DFT results

## HfTa2Nb2C5 (Imm2), +3% biaxial strain in the (001) plane
PBE results
density of states within about 0.2 eV of the Fermi level: 0.316 states/eV per atom
energy relative to the unstrained cell: 37.45 meV/atom
mean in-plane stress, positive in tension: 16.88 GPa

## ZrNiSi2 (Pmc2_1)
PBEsol results
density of states within about 0.2 eV of the Fermi level: 0.574 states/eV per atom